amorphous In2O3, O atom (neighbours In at 2.06 Å (which has 4 O), In at 2.21 Å (4 O), In at 2.24 Å (5 O); 2.84 Å from the defect) at an O vacancy (charge 0; the missing O was bonded to 3 In; nearest metals In at 1.7 Å, In at 2.0 Å, In at 2.6 Å, In at 3.8 Å and In at 3.8 Å) | r2SCAN with a full core hole (remark: such values missed their lab check; a learned potential made the glass; it may ionize in a larger cell) | shift of the onset of the O K-edge absorption (relative to the same atom without the defect) -0.80 eV | shift of the centroid of the O K-edge absorption (relative to the same atom without the defect) 0.07 eV
gas-phase dissociative ionization e⁻ + HfCp2(NH2)2 → HfCp2(NH2) + NH2⁺ + 2 e⁻ | ωB97M-V//ωB97X-D3(BJ) (remark: not checked against measurements) | thermochemical threshold energy at 0 K 14.86 eV
CH2NH adsorbed on Si-terminated NbSi2(10-12) | rev-vdW-DF2 | zero-point energy change on adsorption 0.08 eV | net Bader charge on the adsorbate -1.29 e | work function change on adsorption (one adsorbate per 1.53 nm²) -0.47 eV | highest harmonic wavenumber of the adsorbate 3369 cm-1
(11-20) twin interface in WC with the WC-type structure | r2SCAN meta-GGA | radius of the largest interstitial hole, to the nearest nucleus 1.90 Å
reaction dmbd* → CH3C(CH2)C(CH2)CH2* + H* on Al-terminated RuAl(100), dmbd: 2,3-dimethylbutadiene | r2SCAN+rVV10//rev-vdW-DF2 (remark: not checked against measurements) | reaction energy (each species adsorbed separately) 0.53 eV
substitutional defect F_Te in an unsupported 2H-WTe2 sheet one monolayer thick | rev-vdW-DF2 (remark: such values missed their lab check) | transition level above valence band (+1/0) 0.53 eV | transition level below conduction band (+1/0) 0.57 eV | transition level relative to the vacuum level (+1/0) -4.37 eV | transition level above valence band (0/-1) 0.87 eV | transition level below conduction band (0/-1) 0.22 eV | transition level relative to the vacuum level (0/-1) -4.02 eV
anatase TiO2 (#141), vacant Ti site (Va(Ti)), charge state -4 | r2SCAN meta-GGA (remark: such values missed their lab check, which had only other elements) | initial-state Ti 2p binding-energy shift from the perfect crystal (mean over 4 atoms 2.9 Å from the defect's centre) -0.90 eV | initial-state Ti 2p binding-energy shift from the perfect crystal (mean over 4 atoms 3.7 Å from the defect's centre) -0.66 eV
β-Si3N4(0001) with 6.0 NH2 and 6.0 NH per nm², F atom (bonded to Ta; accepting an H bond from N; one of 5 alike) of intact adsorbed TaF5, coverage 0.67 per nm² | r2SCAN ΔSCF on r2SCAN+rVV10 geometries (remark: its lab check passed, but had no case like this) | core-level F 1s binding energy (from the vacuum level of the adsorbate-free surface, calibrated to one measured line) 689.63 eV